PBE+D3(BJ) predicts that a sheet of Bi2SSeTe (+1.5% biaxial strain in its plane) has a lowest optical phonon at the zone centre (negative if imaginary) of 41.95 cm⁻¹. PBEsol gives Ta2SiGe in Pmm2 (+1.5% strain along the [010] axis, no transverse cell relaxation) a lowest optical phonon at the zone centre (negative if imaginary) of 123.2 cm⁻¹. LDA predicts that fluorite calcium difluoride ((111)-plane biaxial strain: +0.5%) has a lowest optical phonon at the zone centre (negative if imaginary) of 270.8 cm⁻¹ and a mean electronic relative permittivity of 2.366. When unstrained CaF2 (Fm-3m) is measured, the electronic permittivity is 2.036 (extrapolated from visible refractive index, refractive index dispersion). PET-MAD-S 1.6 (machine-learned potential) gives 1T-palladium ditelluride (pressure: 2 GPa) a lowest optical phonon at the zone centre (negative if imaginary) of 75.67 cm⁻¹. PBE predicts that the Al-Rh compound Al2Rh in P4/mmm (shear strain of +2.25% between the [100] and [001] directions) has a lowest optical phonon at the zone centre (negative if imaginary) of 175.7 cm⁻¹. PET-MAD-S 1.6 (machine-learned potential) gives the Li-Pd-In compound Li2PdIn in F-43m (constrained to the Li2PdAl lattice) a lowest optical phonon at the zone centre (negative if imaginary) of 183.0 cm⁻¹. PET-OMat-S (machine-learned potential) gives nickel disilicide in P4/mmm a lowest optical phonon at the zone centre (negative if imaginary) of 169.8 cm⁻¹. r2SCAN gives R8 Si in R-3 (+1% biaxial strain in the (0001) plane) a lowest optical phonon at the zone centre (negative if imaginary) of 155.9 cm⁻¹. PBEsol gives gallium orthovanadate in Cmmm a lowest optical phonon at the zone centre (negative if imaginary) of -370.7 cm⁻¹. PBE predicts that a sheet of BiCl3 has a lowest optical phonon at the zone centre (negative if imaginary) of 40.40 cm⁻¹. PBE gives ZnLa2TiO6 in R-3 a lowest optical phonon at the zone centre (negative if imaginary) of -41.67 cm⁻¹, a mean electronic relative permittivity of 5.599, a long-wavelength refractive index (mean over directions) of 2.366 and a birefringence (extraordinary less ordinary index) of -0.086. PET-OMat-S (machine-learned potential) gives hexagonal close-packed aluminium (+1% equibiaxial strain in (0001), other strain components zero) a lowest optical phonon at the zone centre (negative if imaginary) of 104.2 cm⁻¹. MACE-MPA-0 (machine-learned potential) gives HfTaSi in Pnma a lowest optical phonon at the zone centre (negative if imaginary) of 81.71 cm⁻¹. PET-OMAD-S (machine-learned potential) predicts that MoSi2-type OsAl2 ((001)-plane biaxial strain: -0.8%) has a lowest optical phonon at the zone centre (negative if imaginary) of 243.9 cm⁻¹. MACE-MPA-0 (machine-learned potential) predicts that LuBiO3 (lutetium bismuth oxide) in I4/mcm has a lowest optical phonon at the zone centre (negative if imaginary) of -307.6 cm⁻¹. LDA gives a 2D slab of indium(II) telluride (+2% equibiaxial in-plane strain) a lowest optical phonon at the zone centre (negative if imaginary) of 31.50 cm⁻¹. PET-MAD-S 1.6 (machine-learned potential) predicts that W2MoSi6 (tungsten molybdenum silicide) in C222 has a lowest optical phonon at the zone centre (negative if imaginary) of 149.2 cm⁻¹. MACE-MPA-0 (machine-learned potential) gives ZrV2N3 in I4/mmm a lowest optical phonon at the zone centre (negative if imaginary) of 58.52 cm⁻¹. PBE gives Pb2SnTiO6 in P4mm a lowest optical phonon at the zone centre (negative if imaginary) of 30.35 cm⁻¹. AM05 predicts that HfPN3 in Amm2 has a lowest optical phonon at the zone centre (negative if imaginary) of 83.22 cm⁻¹. PBE predicts that TiSiC2 in P63mc (uniaxial strain ∥ [1-100]: -3%) has a lowest optical phonon at the zone centre (negative if imaginary) of 88.37 cm⁻¹. GFN1-xTB (tight binding) predicts that CoPtNi2Si4 in Pm (remark: doubtful: it relaxed to a cell whose proportions differ from the given one's by over 8%) has a lowest optical phonon at the zone centre (negative if imaginary) of 75.44 cm⁻¹. SevenNet-0 (machine-learned potential) gives LaH2F in P6/mmm a lowest optical phonon at the zone centre (negative if imaginary) of 54.11 cm⁻¹. PBE predicts that MgZnO2 (magnesium zinc oxide) in P3m1 (uniaxial strain ∥ [0001]: -1%) has a lowest optical phonon at the zone centre (negative if imaginary) of 131.1 cm⁻¹ and a mean electronic relative permittivity of 3.767. PBE gives Si3Ge5 in P-43m (+1% equibiaxial strain in (001), other strain components zero) a lowest optical phonon at the zone centre (negative if imaginary) of 88.55 cm⁻¹. rev-vdW-DF2 predicts that SnS in P4/nmm (remark: doubtful) has a lowest optical phonon at the zone centre (negative if imaginary) of 62.90 cm⁻¹. MACE-MPA-0 (machine-learned potential) gives the Ti-Nb-Al compound TiNbAl2 in Pmmm (constrained to the TiWAl2 lattice) a lowest optical phonon at the zone centre (negative if imaginary) of 123.7 cm⁻¹. MACE-MPA-0 (machine-learned potential) gives HfTaNb5N7 in Cm a lowest optical phonon at the zone centre (negative if imaginary) of 62.07 cm⁻¹. r2SCAN gives InGaAs2 (indium gallium arsenide) in P3m1 ((11-20)-plane biaxial strain: -0.75%) a lowest optical phonon at the zone centre (negative if imaginary) of 48.69 cm⁻¹. SevenNet-l3i5 (machine-learned potential) predicts that LaSbAl2O6 in I-42m has a lowest optical phonon at the zone centre (negative if imaginary) of -178.5 cm⁻¹. PBEsol predicts that Pb2ZrHfO6 in P4mm has a lowest optical phonon at the zone centre (negative if imaginary) of -73.18 cm⁻¹, a mean electronic relative permittivity of 6.167, a long-wavelength refractive index (mean over directions) of 2.483 and a birefringence (extraordinary less ordinary index) of -0.076. Stillinger-Weber (force field) gives a 2D slab of Mo2SeS3 (+0.8% equibiaxial in-plane strain) a lowest optical phonon at the zone centre (negative if imaginary) of 135.2 cm⁻¹.